tetragonal ordered PbS0.5Se0.5 (No. 129) was studied in LDA, where its volume equals 26.1 Å³/atom. trigonal BVC2 (No. 156) was studied in PBEsol, where its volume equals 8.8 Å³/atom. Within rev-vdW-DF2, trigonal ordered WSe0.5Te1.5 (No. 156) is found to have a volume of 24.2 Å³/atom. Within MACE-MPA-0 (machine-learned potential), Cd3PAs (Cmme) is found to have a volume of 25.8 Å³/atom.